Ti$_7$HfN$_8$ (C2/m, no. 12), vanadium at the Ti position (site 4 of 4), 1-in-21 replacement by SevenNet-0 (machine-learned potential) => substitution energy E$_{sub}$ 1.82 eV